Pca21 ZrO2 with N replacing 1.56% of the anions and Cl replacing 1.56% of the anions, Zr32O62NCl cell relaxed to zero stress, P reversal in 32 f.u., lowest-energy path obtained with no constraints imposed; HSE06 on r2SCAN+rVV10 geometries; calculated band gap (at the transition state): 5.30 eV
OsAl (space group Pm-3m), free-standing 0.78 nm thick (111) film, 9 atomic layers, both faces Al-terminated, 300 K, current along [1-21]; PBEsol on rescaled r2SCAN geometries (remark: not checked against measurements); ballistic conductance per width (Fermi level shifted by -0.2 eV): 8.50 G₀/nm; ballistic conductance per width (Fermi level shifted by -0.1 eV): 7.11 G₀/nm; ballistic conductance per width (Fermi level shifted by +0.1 eV): 8.21 G₀/nm; ballistic conductance per width (Fermi level shifted by +0.2 eV): 7.62 G₀/nm
amorphous In-Ga-Zn-O (In:Ga:Zn = 2:1:2), O atom (neighbours Zn at 2.00 Å (which has 4 O), Zn at 2.08 Å (6 O), In at 2.11 Å (5 O), In at 2.16 Å (5 O); 2.46 Å from the defect) at an O vacancy (charge +2; the missing O was bonded to 2 In and 1 Zn; nearest metals In at 2.3 Å, Zn at 2.6 Å, Zn at 2.8 Å, In at 2.9 Å and Zn at 3.2 Å), spectrum broadened by 1 eV, photon energies calibrated using the experimental ZnO peak; r2SCAN with a full core hole (remark: not checked against measurements; a learned potential made the glass); peak cross-section of the O K-edge absorption (1st of 2 peaks): 0.94 Mb; peak cross-section of the O K-edge absorption (2nd of 2 peaks): 0.70 Mb
aqueous Si(GeH3)(OH)2-GeH3 + F⁻ reaction (Si–Ge cleavage, SiGe cluster model), 4 additional explicit water molecules, 1 M etchant, associative mechanism; PBE0-D3(BJ)/SMD//B3LYP-D4 (remark: this method missed its lab check; the change with temperature is unreliable; ωB97M-V's barriers for Ge and SiGe are far above those from measured etch rates); log10 of the Eyring rate per bond in s⁻¹ (80 °C, 1 mol/L of etchant): 5.9
bare α-quartz SiO2(0001), closed by siloxane bridges, reaction Sn(NMe2)4 → Sn(NMe2)3* + NMe2* (dissociative adsorption), 1.44 nm² cell; ωB97M-V//r2SCAN+rVV10 (remark: not checked against measurements; another bond may react more easily; may be largely strain); reaction energy (from the separated reactants to the product): 2.51 eV
a-Ga-Zn-O (cation ratio Ga:Zn = 1:5), O atom (bonded to 3 Zn at 1.88 to 1.90 Å), quenched structure 5, no defects; HSE06 on r2SCAN geometries (remark: such values missed their lab check; a learned potential made the glass); quadrupole coupling C_Q of ¹⁷O: 3.99 MHz
gas-phase dissociative ionization e⁻ + Hf(EtCp)(NMe2)2 → Hf(EtCp)(NMe2) + NMe2⁺ (rearranged) + 2 e⁻; r2SCAN-D4//ωB97X-D3(BJ) (remark: not checked against measurements); thermochemical threshold energy at 0 K: 9.93 eV
anatase TiO2 (space group I41/amd), vanadium (V, which isn't a vacancy) on Ti's site, charge +2, spin 1/2, about C1 symmetry, nucleus: O with 2 Ti at 2.07 to 2.23 Å and 1 V at 2.09 Å, with the most spin; r2SCAN on HSE06 geometries (remark: a lower, rearranged state exists); quadrupole coupling eQVzz/h of ¹⁷O: -12.9 MHz; net spin on the atom (in its Voronoi cell): 0.830 electrons